With PBEsol + Landauer transport, we obtain for the Al-terminated θ-CuAl2(110) / Si-terminated fluorite CoSi2(111) junction (lower crystal first, 4:7 ratio of surface cells, max. strain 1.8%, 9° between close-packed directions of adjacent crystals) (remark: the same calculation in r2SCAN missed its lab check on sharp joins of pure metals; an idealized interface; may not be converged; a lower structure may exist) a specific resistance (resistance × area) of 1.98 fΩ m², an average reflection probability for electrons incident from the lower CuAl₂ of 65.8 %, a R̄ (incident from the upper CoSi₂) of 61.6 % and a Landauer conductance per unit cross-sectional area of 0.3222 ×10¹⁵ S/m².

With PBEsol + Landauer transport, we obtain for the fcc Ir(111) / 6.9 N atoms per nm² / fcc Ir(111) junction (listed from the bottom up, close-packed rows parallel, the two leads aligned) (remark: the same calculation in r2SCAN missed its lab check on sharp joins of pure metals; an idealized interface) a specific resistance (resistance × area) of 0.611 fΩ m², a mean probability of electron backscattering at the interface of 53.7 % and a Landauer conductance per unit cross-sectional area of 0.8779 ×10¹⁵ S/m².